Simulation summary

crystal & system & method & remark & N 1s binding energy (referenced to the vacuum level of the adsorbate-free surface, calibrated to one measured line) [eV] \\
\hline
amorphous HfO2 with 6.7 OH per nm² & N atom (in C7H11HfN; bonded to 2 C and Hf, and to Hf of the surface) of the adsorbed product of the step O-H* + O-Hf(C5H5)(NMe2)2* → (O)2Hf(C5H5)(NMe2)* + HNMe2 (earlier: HfCp(NMe2)3 binds at O-H and loses NMe2 as HNMe2), coverage 0.84 per nm² & PBEsol ΔSCF on r2SCAN+rVV10 geometries & its lab check passed, but had no case like this; one small patch, and a learned potential made the glass; the product may have lower forms & 402.61 \\